Simulation summary

compound	system	method	remark	result
3C polytype of SiC (F-43m) in which zinc substitutes for 1.56% of the carbon atoms (7.6×10²⁰ dopants per cm³)	periodic array of neutral dopants, at the undoped r2SCAN lattice, no spin-orbit coupling	LAK on r²SCAN geometries	not checked against measurements	computed mean energy of the lowest minority-spin impurity band in the gap (above the valence band edge) 1.89 eV; computed bottom of the lowest minority-spin impurity band in the gap (above the valence band edge) 1.77 eV; computed top of the lowest minority-spin impurity band in the gap (above the valence band edge) 2.19 eV; filling of the lowest minority-spin impurity band in the gap 89 %; share on Zn of the lowest minority-spin impurity band in the gap 28 %; share on Zn's neighbors of the lowest minority-spin impurity band in the gap 32 %
AlN (P63mc) with C on 2.78% of the Al sites (1.3×10²¹ cm⁻³)	periodic array of neutral dopants, at the undoped r2SCAN lattice, site symmetry m, no spin-orbit coupling	TASK on r²SCAN geometries	not checked against measurements	computed mean energy of the lowest minority-spin impurity band in the gap (above the valence band edge) 0.96 eV; computed bottom of the lowest minority-spin impurity band in the gap (above the valence band edge) 0.88 eV; computed top of the lowest minority-spin impurity band in the gap (above the valence band edge) 1.02 eV; filling of the lowest minority-spin impurity band in the gap 100 %; share on C of the lowest minority-spin impurity band in the gap 0.0 %; share on C's neighbors of the lowest minority-spin impurity band in the gap 70 %